DFT results

Ni18TlAl12Te2 (P4/mmm, tetragonal) / r2SCAN / volume per atom 13 A^3/atom
AcTaO4 (Cmc21, orthorhombic) / r2SCAN / volume per atom 14 A^3/atom
Er2Rh9B6 (P6/mmm, hexagonal) / r2SCAN / volume per atom 13 A^3/atom
ZrGe8Si3Se24 (P1, triclinic) / HSE06 / calculated minimum direct band gap 2.16 eV
SbI (100) surface (C2/m, monoclinic) / r2SCAN+rVV10 / surface energy σ 0.1 J/m2
CdAl2SnN4 (Pc, monoclinic), Zr_Al / derived from HSE06, and from a hydrogen-like model (on r2SCAN+rVV10's band mass), and from the study of a defect (r2SCAN+rVV10, against HSE06's band edges) / E_form of ionized Zr at the CBM 1.45 eV
NiIr3 (I4/mmm, tetragonal) / r2SCAN / highest magnetic moment on any atom 0.73 μ_B / net magnetization 0.27 T / absolute spin polarisation at the Fermi level 19 % / energetic preference for ferromagnetism over the lowest-lying alternative ordering 16 meV per magnetic atom
ordered Hg0.25Cd0.75Se (P-43m, cubic) / HSE06 / calculated band gap E_g 1.1 eV